Q: What does r²SCAN+rVV10//rev-vdW-DF2 give for splitting of CF3C(O)CCO* into co-products CC(CF3)O* and CO* on the (100) face of rhodium (remark: the same calculation in rev-vdW-DF2 missed its lab check)?
A: The forward barrier Ea,fwd, referenced to the adsorbed reactant is 0.53 eV.

Task: estimate the optB88-vdW//rev-vdW-DF2 result for the reaction Ru(cod)(CO)3* → Ru(CO)3* + cod* on Ru(0001) precovered with 7.5 CO per nm² (1.59 nm² cell, cod: 1,5-cyclooctadiene) (remark: the same calculation in rev-vdW-DF2 missed its lab check on clean surfaces' barriers; a ligand is bound by another atom than usual; only an estimate, as no saddle converged).
Answer: forward barrier Ea,fwd, referenced to the adsorbed reactant 2.48 eV

Q: What does rev-vdW-DF2 give for the reaction Ir(CH2CH)(acac)* → Ir(acac)* + CH2CH* on Ir(100) (acac: acetylacetonate) (remark: this method missed its lab check)?
A: The forward barrier Ea,fwd, referenced to the adsorbed reactant is 0.72 eV.

Q: What does r²SCAN+rVV10//rev-vdW-DF2 give for the reaction Al(CH3)2Cl* → Al(CH3)2* + Cl* on Al-terminated Al3Ta(110) precovered with 3.6 N(CH3)2 per nm² (lateral cell area: 1.4 nm²) (remark: the same calculation in rev-vdW-DF2 missed its lab check on clean surfaces' barriers; the layer rearranges into a higher form than its reference, and a lower one may exist)?
A: The forward barrier Ea,fwd, referenced to the adsorbed reactant is 0.70 eV and the apparent activation barrier, referenced to the gas-phase reactant is -0.26 eV.

Task: estimate the RPBE//rev-vdW-DF2 result for AlHCl* dissociating to AlH* + Cl* on Al/Cu-terminated η2-CuAl(001) (b < c < a) (remark: the saddle has no imaginary mode on a rigid slab).
Answer: forward barrier Ea,fwd, referenced to the adsorbed reactant 0.51 eV

Q: What does r²SCAN+rVV10//rev-vdW-DF2 give for the reaction Ni(acac)2* → Ni(CH3C(O)CC(CH3)O)(acac)* + H* on Al/Ni-terminated NiAl(110) precovered with 1.8 CH3CH(CH2)CH3 per nm² (1.64 nm² cell, acac: acetylacetonate) (remark: the same calculation in rev-vdW-DF2 missed its lab check on clean surfaces' barriers)?
A: The forward barrier Ea,fwd, referenced to the adsorbed reactant is 2.25 eV and the transition-state energy relative to that on the clean surface, both referenced to the gas phase is -0.04 eV.

Task: estimate the RPBE//rev-vdW-DF2 result for the reaction Al(N(CH3)2)3* → Al(N(CH3)2)2* + N(CH3)2* on Al-terminated RuAl(100) precovered with 1.9 tmm per nm² (1.61 nm² cell, tmm: trimethylenemethane) (remark: the reactant is unbound in this method, so this means little).
Answer: forward barrier Ea,fwd, referenced to the adsorbed reactant 0.62 eV

Task: estimate the r²SCAN+rVV10//rev-vdW-DF2 result for the reaction Ni(iPr-dad)2* → Ni(iPr-dad)* + iPr-dad* on Ni/Si-terminated NiSi(111) precovered with 2.6 H per nm² (1.54 nm² cell, iPr-dad: 1,4-diisopropyl-1,4-diazabutadiene) (remark: the same calculation in rev-vdW-DF2 missed its lab check on clean surfaces' barriers; the layer rearranges into a higher form than its reference, and a lower one may exist; DFT didn't follow the whole path; the saddle is mainly another motion than the bond's breaking).
Answer: forward barrier Ea,fwd, referenced to the adsorbed reactant 0.85 eV

Task: estimate the rev-vdW-DF2 result for SiH2I2* → SiH2I* + I* on F-precovered, Si-terminated tetragonal MoSi2(112) (14.5 F/nm²) (lateral cell area: 1.24 nm²) (remark: this method missed its lab check on clean surfaces' barriers; the surface itself rearranges; an adsorbed state may be short-lived; the layer has a lower arrangement that the search missed; the layer rearranges into a higher form than its reference, and a lower one may exist; may include a further rebuilding of the surface; only an estimate, as no saddle converged).
Answer: forward barrier Ea,fwd, referenced to the adsorbed reactant 4.65 eV

Task: estimate the optB88-vdW//rev-vdW-DF2 result for the reaction Mo((CH3)3CN)2(N(CH3)2)2* → Mo((CH3)3CN)2(N(CH3)2)* + N(CH3)2* on Si-terminated Mo3Si(110) (remark: the same calculation in rev-vdW-DF2 missed its lab check; the barrier may be far too high, as the path may not begin at the reactant's lowest pose).
Answer: forward barrier Ea,fwd, referenced to the adsorbed reactant 0.79 eV

Q: What does rev-vdW-DF2 give for HF_ads → F_ads + H_ads on Ni2Al3(10-11), Al-terminated (remark: this method missed its lab check)?
A: The forward barrier Ea,fwd, referenced to the adsorbed reactant is 0.06 eV and the apparent activation barrier, referenced to the gas-phase reactant is -0.32 eV.

Q: What does rev-vdW-DF2 give for the reaction CH3CH2OH* → CH2CH2OH* + H* on Pt(111) (remark: this method missed its lab check)?
A: The forward barrier Ea,fwd, referenced to the adsorbed reactant is 0.77 eV and the apparent activation barrier, referenced to the gas-phase reactant is 0.09 eV.

Task: estimate the RPBE//rev-vdW-DF2 result for MoOCl3* → MoCl3* + O* on Mo(110) precovered with 10.7 CO/nm² (lateral cell area: 1.12 nm²) (remark: an adsorbed state may be short-lived; it may split as it lands; the saddle has no imaginary mode on a rigid slab; an earlier saddle may be higher; the reactant is unbound in this method, so this means little).
Answer: forward barrier Ea,fwd, referenced to the adsorbed reactant 0.19 eV

Q: What does optB88-vdW//rev-vdW-DF2 give for the reaction SiCl4* → SiCl3* + Cl* on Ni-terminated δ-Ni2Si(100) (axes b < a < c) precovered with 5.7 CO per nm² (lateral cell area: 1.05 nm²) (remark: the same calculation in rev-vdW-DF2 missed its lab check on clean surfaces' barriers; the layer rearranges into a higher form than its reference, and a lower one may exist)?
A: The forward barrier Ea,fwd, referenced to the adsorbed reactant is 0.68 eV.

Q: What does r²SCAN+rVV10//rev-vdW-DF2 give for the reaction CH3CC* → CH2CC* + H* on Co/Si-terminated CoSi2(110) (remark: the same calculation in rev-vdW-DF2 missed its lab check)?
A: The forward barrier Ea,fwd, referenced to the adsorbed reactant is 1.26 eV.

Q: What does optB88-vdW//rev-vdW-DF2 give for decomposition of Al(C2H5)F2* to AlF2* + C2H5* on D0₂₃-structured (I4/mmm) ZrAl3(110) with Al termination (remark: the same calculation in rev-vdW-DF2 missed its lab check)?
A: The forward barrier Ea,fwd, referenced to the adsorbed reactant is 0.51 eV and the apparent activation barrier, referenced to the gas-phase reactant is -1.59 eV.